## rhombohedral Bi2InSe4 [R-3m], free-standing 2D crystal, 2 layers
HSE06+D3(BJ) results
E_vac − EF: 4.86 eV

## tetragonal CrIr2Rh [I-4m2], Cr_Rh⁰, 32-atom cell
GGA-PBEsol results
remark: doubtful
average outward displacement of the defect's nearest neighbors: -0.020 Å
maximum atomic displacement in the host lattice: 0.053 Å

## trigonal Ga6NP5 [P3m1], V_Ga⁰ (site 2 of 6), 48-atom cell
r²SCAN results
calculated highest occupied to lowest unoccupied eigenvalue gap: 0.000 eV

## orthorhombic Pd3Te2 [Cmcm], (100)-oriented surface, 3.9 Å film
HSE06 results
average DOS within approximately ±0.2 eV of the Fermi level: 0.426 states/eV per atom